| compound | system | functional | remark | result |
|---|---|---|---|---|
| gas-phase reaction Al(N(CH3)2)2F → Al(N(CH3)2)2 + F | - | optB88-vdW//PBE0-D3(BJ) | not checked against measurements | reaction enthalpy at 298 K 662.5 kJ/mol |
| the gas-phase reaction RuF6 + SiH4 → RuHF5 + SiH3F | - | r2SCAN-D4//PBE0-D3(BJ) | not checked against measurements; a species has a lower, rearranged form | reaction enthalpy at 298 K -102.9 kJ/mol |
| gas-phase reaction ZnMe(OiPr) → ZnHMe + Me2CO | - | ωB97M(2)//PBE0-D3(BJ) | not checked against measurements | reaction enthalpy at 298 K 94.3 kJ/mol |
| gas-phase reaction Sc(acac)3 → Sc(CH3C(O)CHCO)(acac)2 + CH3 | acac: acetylacetonate | PBE0-D3(BJ) | not checked against measurements | reaction enthalpy at 298 K 377.7 kJ/mol; reaction entropy at 298 K and 1 bar 182 J/(mol K) |
| gas-phase ligand exchange TiCpCl3 + AlH3 → TiHCpCl2 + AlH2Cl | - | PW6B95-D3(BJ)//ωB97X-D3(BJ) | not checked against measurements | reaction enthalpy at 298 K -9.7 kJ/mol |
| gas-phase reaction Ru(CH2CHCH2)2(cod) → Ru(cyclo[CH2CH2CHCHCH2CHCHCH])(CH2CHCH2) + CH3CHCH2 | cod: 1,5-cyclooctadiene | RPBE//PBE0-D3(BJ) | not checked against measurements | reaction enthalpy at 298 K 38.7 kJ/mol |
| gas-phase reaction TaF4(NEtMe) → TaF4(NHMe) + C2H4 | - | CCSD(T)//PBE0-D3(BJ) | not checked against measurements | reaction enthalpy at 298 K 74.4 kJ/mol |
| the gas-phase reaction Mg(OtBu)2 + NH3 → Mg(NH2)(OtBu) + tBuOH | - | CCSD(T)//PBE0-D3(BJ) | not checked against measurements | reaction enthalpy at 298 K 63.6 kJ/mol |
| gas-phase reaction cyclo[CH(SiH3)CHCHCHCH] → CpH + SiH2 | - | RPBE//PBE0-D3(BJ) | not checked against measurements | reaction enthalpy at 298 K 217.2 kJ/mol |
| gas-phase reaction WF6 + B(OH)(OSiH3)2 → W(OB(OSiH3)2)F5 + HF | second reactant: a molecular model of boron's hydroxyl; surface modeled: silica | ωB97M-V//ωB97X-D3(BJ) | not checked against measurements | reaction enthalpy at 298 K 12.7 kJ/mol; Gibbs energy of reaction at 100 °C and 1 bar 13.7 kJ/mol; Gibbs energy of reaction at 200 °C and 1 bar 15.0 kJ/mol; Gibbs energy of reaction at 300 °C and 1 bar 16.4 kJ/mol; Gibbs energy of reaction at 400 °C and 1 bar 17.8 kJ/mol |
| gas-phase ligand-exchange reaction TaCl5 + AlH(CH3)2 → TaHCl4 + Al(CH3)2Cl | - | PW6B95-D3(BJ)//ωB97X-D3(BJ) | not checked against measurements | reaction enthalpy at 298 K -48.8 kJ/mol |
| the gas-phase reaction cyclo[C(CH(CH3)2)CH2CH2CH(CH3)CH2CH] → cyclo[C(CH(CH3)2)CH2CH2CH(CH3)CHCH] + H | - | CCSD(T)//PBE0-D3(BJ) | not checked against measurements | reaction enthalpy at 298 K 350.6 kJ/mol |